DFT results

amorphous InGaZnO4 of low density (5.53 g/cm³), O atom (bonded to 2 Ga and 1 Zn; 3.29 Å from the defect) at an O vacancy holding one H (charge -1; as H on metal; the missing O was bonded to 1 In, 1 Ga and 1 Zn; nearest metals Ga at 1.8 Å, Zn at 1.9 Å, In at 2.6 Å, Ga at 2.8 Å and Ga at 3.4 Å) | LAK on r2SCAN geometries (remark: such values missed their lab check; a learned potential made the glass; metals trap two of the electrons, and in HSE06 such forms are almost never as stable as charge +1) | oxygen-17 quadrupolar coupling C_Q: -4.44 MHz
amorphous In-Ga-Zn-O (In:Ga:Zn = 1:3:2), O atom (bonded to 1 In, 2 Ga and 1 Zn; 3.54 Å from the defect) at an O vacancy (charge 0; the missing O was bonded to 2 In, 1 Ga and 1 Zn; nearest metals In at 1.8 Å, In at 1.9 Å, Ga at 2.2 Å, Zn at 2.5 Å and Ga at 3.6 Å) | HSE06 on r2SCAN geometries (remark: such values missed their lab check; a learned potential made the glass) | oxygen-17 quadrupolar coupling C_Q: 2.34 MHz
amorphous In-Ga-Zn oxide (In:Ga:Zn = 10:1:1), O atom (bonded to 3 In and 1 Zn at 2.07 to 2.34 Å), defect-free, quenched sample 3 | LAK on r2SCAN geometries (remark: such values missed their lab check; a learned potential made the glass; the sign means little, as η is near 1) | oxygen-17 quadrupolar coupling C_Q: -1.41 MHz
amorphous In-Zn-O with In:Zn = 1:5, O atom (bonded to 1 In and 3 Zn; 3.10 Å from the defect) at an O vacancy holding two H (charge +2; as one H on metal and a hydroxyl; the missing O was bonded to 3 In; nearest metals In at 2.1 Å, In at 2.2 Å, In at 2.9 Å, Zn at 3.5 Å and In at 3.6 Å) | HSE06 on r2SCAN geometries (remark: such values missed their lab check; a learned potential made the glass) | oxygen-17 quadrupolar coupling C_Q: 1.92 MHz
amorphous In-Ga-O with In:Ga = 2:1, O atom (bonded to 2 In and 1 Ga; 3.45 Å from the defect) at interstitial H (charge -1; as a hydroxyl; nearest metals Ga at 2.3 Å, In at 2.6 Å, Ga at 2.7 Å, In at 3.0 Å and Ga at 3.5 Å) | r²SCAN (remark: such values missed their lab check; a learned potential made the glass; it may ionize in a larger cell; metals trap two of the electrons, and in HSE06 such forms are almost never as stable as charge +1; includes a lasting rearrangement of the glass) | oxygen-17 quadrupolar coupling C_Q: -4.17 MHz | quadrupolar asymmetry parameter η$_Q$: 0.85
amorphous In-Zn-O with In:Zn = 1:3, O atom (bonded to 4 Zn at 1.93 to 2.04 Å), defect-free, quenched sample 2 | HSE06 on r2SCAN geometries (remark: such values missed their lab check; a learned potential made the glass) | oxygen-17 quadrupolar coupling C_Q: -2.03 MHz
amorphous In-Ga-Zn oxide (In:Ga:Zn = 2:1:1), O atom (bonded to 1 In and 2 Ga; to 1 In, 2 Ga and 1 Zn without the defect; 2.15 Å from the defect) at an O vacancy (charge 0; the missing O was bonded to 2 In, 1 Ga and 1 Zn; nearest metals Zn at 1.4 Å, In at 2.3 Å, In at 2.4 Å, Ga at 2.4 Å and Zn at 3.5 Å) | HSE06 on r2SCAN geometries (remark: such values missed their lab check; a learned potential made the glass; it may ionize in a larger cell) | oxygen-17 quadrupolar coupling C_Q: -4.01 MHz
amorphous In-Ga-Zn oxide (In:Ga:Zn = 1:3:6), O atom (bonded to 1 In, 1 Ga and 1 Zn; 3.93 Å from the defect) at an O vacancy holding one H (charge +1; as H on metal; the missing O was bonded to 1 Ga and 2 Zn; nearest metals Ga at 1.8 Å, Zn at 1.9 Å, Zn at 2.3 Å, Zn at 2.6 Å and Ga at 3.3 Å) | HSE06 on r2SCAN geometries (remark: such values missed their lab check; a learned potential made the glass) | oxygen-17 quadrupolar coupling C_Q: 5.52 MHz
amorphous In-Ga-Zn-O (In:Ga:Zn = 1:1:2), O atom (bonded to 2 Ga and 1 Zn; 3.21 Å from the defect) at an O vacancy holding one H (charge +1; as H on metal; the missing O was bonded to 1 In and 2 Zn; nearest metals Zn at 1.8 Å, Zn at 1.9 Å, In at 2.8 Å, Zn at 2.8 Å and Zn at 3.3 Å) | r²SCAN (remark: such values missed their lab check; a learned potential made the glass) | oxygen-17 quadrupolar coupling C_Q: 3.88 MHz | quadrupolar asymmetry parameter η$_Q$: 0.68
amorphous In-Ga-Zn-O (In:Ga:Zn = 2:2:1), O atom (bonded to 2 In, 1 Ga and 1 Zn at 1.94 to 2.24 Å) (the 3rd highest in coupling of 3 such), defect-free, quenched sample 1 | r²SCAN (remark: such values missed their lab check; a learned potential made the glass) | oxygen-17 quadrupolar coupling C_Q: -1.09 MHz | quadrupolar asymmetry parameter η$_Q$: 0.63
amorphous In-Ga-O with In:Ga = 1:1, O atom (bonded to 1 In and 1 Ga; to 2 In and 1 Ga without the defect; 3.52 Å from the defect) at an O vacancy (charge 0; the missing O was bonded to 4 In; nearest metals In at 1.7 Å, In at 2.1 Å, In at 2.5 Å, In at 2.6 Å and Ga at 3.8 Å) | LAK on r2SCAN geometries (remark: such values missed their lab check; a learned potential made the glass; includes a lasting rearrangement of the glass) | oxygen-17 quadrupolar coupling C_Q: -4.55 MHz
amorphous In-Ga-O with In:Ga = 3:1, O atom (bonded to 3 In and 1 Ga; 3.58 Å from the defect) at an O vacancy holding two H (charge +2; as one H on metal and a hydroxyl; the missing O was bonded to 1 In and 2 Ga; nearest metals Ga at 1.7 Å, Ga at 2.2 Å, In at 2.4 Å, In at 3.2 Å and Ga at 3.4 Å) | HSE06 on r2SCAN geometries (remark: such values missed their lab check; a learned potential made the glass; includes a lasting rearrangement of the glass) | oxygen-17 quadrupolar coupling C_Q: 5.15 MHz
amorphous In-Ga-Zn oxide (In:Ga:Zn = 3:1:1), O atom (bonded to 3 In and 1 Ga; 2.60 Å from the defect) at an O vacancy holding one H (charge -1; as H on metal; the missing O was bonded to 3 In and 1 Ga; nearest metals Ga at 1.4 Å, In at 2.0 Å, In at 2.5 Å, In at 3.6 Å and Ga at 3.9 Å) | r²SCAN (remark: such values missed their lab check; a learned potential made the glass; metals trap two of the electrons, and in HSE06 such forms are almost never as stable as charge +1) | oxygen-17 quadrupolar coupling C_Q: -2.78 MHz | quadrupolar asymmetry parameter η$_Q$: 0.45
amorphous In-Ga-Zn-O (In:Ga:Zn = 1:1:4), O atom (bonded to 1 In and 3 Zn; to 3 Zn without the defect; 2.53 Å from the defect) at interstitial H (charge -1; as H on metal; nearest metals Zn at 1.6 Å, Zn at 1.9 Å, Zn at 2.6 Å, Zn at 2.8 Å and Zn at 2.9 Å) | HSE06 on r2SCAN geometries (remark: such values missed their lab check; a learned potential made the glass; usually not the lowest form at this charge; includes a lasting rearrangement of the glass) | oxygen-17 quadrupolar coupling C_Q: -3.12 MHz
amorphous In-Ga-Zn-O (In:Ga:Zn = 5:1:6), O atom (bonded to 2 In, 1 Ga and 1 Zn; 2.85 Å from the defect) at interstitial H (charge -1; as H on metal; nearest metals Zn at 1.7 Å, In at 2.0 Å, In at 2.6 Å, Zn at 3.0 Å and Ga at 3.1 Å) | r²SCAN (remark: such values missed their lab check; a learned potential made the glass; usually not the lowest form at this charge) | oxygen-17 quadrupolar coupling C_Q: -2.72 MHz | quadrupolar asymmetry parameter η$_Q$: 0.56
amorphous In-Ga-Zn-O (In:Ga:Zn = 4:1:1), O atom (neighbours Ga at 1.86 Å (which has 4 O), Ga at 1.99 Å (4 O), In at 2.05 Å (4 O); 2.4 Å from the defect) at an O vacancy holding two H (charge 0; as two H on metals; the missing O was bonded to 3 In and 1 Ga; nearest metals In at 2.2 Å, In at 2.2 Å, In at 2.2 Å, Ga at 2.3 Å and In at 3.1 Å) | LAK on r2SCAN geometries (remark: such values missed their lab check; a learned potential made the glass) | oxygen-17 quadrupolar coupling C_Q: 4.02 MHz | quadrupolar asymmetry parameter η$_Q$: 0.29
amorphous In-Ga-Zn-O (In:Ga:Zn = 4:2:3), O atom (bonded to 2 In and 1 Zn at 1.92 to 2.12 Å), defect-free, quenched sample 6 | LAK on r2SCAN geometries (remark: such values missed their lab check; a learned potential made the glass) | oxygen-17 quadrupolar coupling C_Q: 5.08 MHz
amorphous In-Ga-Zn-O (In:Ga:Zn = 3:2:1), O atom (bonded to 3 In and 1 Ga; 3.71 Å from the defect) at an O vacancy holding one H (charge -1; as H on metal; the missing O was bonded to 2 In and 2 Ga; nearest metals In at 2.0 Å, In at 2.3 Å, Ga at 2.3 Å, Ga at 2.3 Å and In at 2.9 Å) | r²SCAN (remark: such values missed their lab check; a learned potential made the glass; it may ionize in a larger cell; metals trap two of the electrons, and in HSE06 such forms are almost never as stable as charge +1) | oxygen-17 quadrupolar coupling C_Q: 3.82 MHz | quadrupolar asymmetry parameter η$_Q$: 0.71
amorphous In-Ga-Zn-O (In:Ga:Zn = 5:1:3), O atom (bonded to 2 In and 1 Ga; 3.46 Å from the defect) at an O vacancy holding one H (charge +1; as H on metal; the missing O was bonded to 2 In, 1 Ga and 1 Zn; nearest metals In at 2.0 Å, In at 2.2 Å, Zn at 2.5 Å, Ga at 2.8 Å and Zn at 3.6 Å) | LAK on r2SCAN geometries (remark: such values missed their lab check; a learned potential made the glass; the structure isn't a minimum in HSE06) | oxygen-17 quadrupolar coupling C_Q: 4.89 MHz
amorphous In-Ga-Zn-O (In:Ga:Zn = 2:3:1), O atom (bonded to 1 In and 3 Ga; 3.71 Å from the defect) at interstitial H (charge -1; as H on metal; nearest metals Zn at 1.6 Å, Ga at 2.6 Å, Ga at 2.7 Å, Ga at 3.1 Å and Ga at 3.1 Å) | r²SCAN (remark: such values missed their lab check; a learned potential made the glass; usually not the lowest form at this charge; the sign means little, as η is near 1) | oxygen-17 quadrupolar coupling C_Q: 2.79 MHz | quadrupolar asymmetry parameter η$_Q$: 0.98
amorphous In-Ga-Zn-O (In:Ga:Zn = 2:1:2), O atom (bonded to 3 In; 3.44 Å from the defect) at interstitial H (charge +1; as a hydroxyl; nearest metals In at 2.5 Å, Zn at 2.7 Å, In at 2.8 Å, Ga at 2.9 Å and In at 3.1 Å) | HSE06 on r2SCAN geometries (remark: such values missed their lab check; a learned potential made the glass) | oxygen-17 quadrupolar coupling C_Q: 4.41 MHz
amorphous In-Zn oxide (In:Zn = 1:2), O atom (bonded to 2 In and 2 Zn; 2.87 Å from the defect) at an O vacancy holding one H (charge +1; as H on metal; the missing O was bonded to 1 In and 2 Zn; nearest metals Zn at 1.9 Å, In at 2.0 Å, Zn at 2.0 Å, In at 3.2 Å and Zn at 3.3 Å) | HSE06 on r2SCAN geometries (remark: such values missed their lab check; a learned potential made the glass; the sign means little, as η is near 1) | oxygen-17 quadrupolar coupling C_Q: -3.55 MHz